Computed values

* pristine aluminum (111) substrate, surface Al atom (bonded to 9 Al; level with the surface's top heavy atom; one of 16 alike): r2SCAN+rVV10 smallest bonded Al–Al distance 2.82 Å, longest Al–Al bond length 2.83 Å